First-principles data

Calculations on magnesium incorporated on the yttrium sublattice in Al7YN8 in #8 with r²SCAN with HSE06 band edges (remark: further charges may be stable; Its formation energy is below zero at every Fermi level, so either the crystal takes up this defect in bulk, or a competing phase that would limit it isn't listed) yield a ZPL of the conduction-band-to-defect transition (initial charge state 0) of 3.64 eV, a Franck–Condon shift for electron capture at charge 0 of 0.68 eV, a ⟨ħω⟩ (e⁻ capture, initial q = 0) of 74 meV, a Huang–Rhys factor (lower bound) for electron capture in the 0 charge state of 9.2, a configuration-coordinate crossing-point barrier for electron capture by the 0 charge state of 3.21 eV and a PL band maximum ħω_max for radiative capture of a CBM electron in charge state 0 of 2.96 eV.
With r²SCAN+rVV10, we obtain for MoMnSe4 in #8 a shortest Mn–Se bond length of 2.46 Å and a shortest Mo–Se bond length of 2.49 Å.